Calculated properties

Within PBE+D3, a 2D sheet of SnSe2 (2L, parallel orientation, Se eclipsing Se) is found to have a CBM depth below vacuum of 5.02 eV.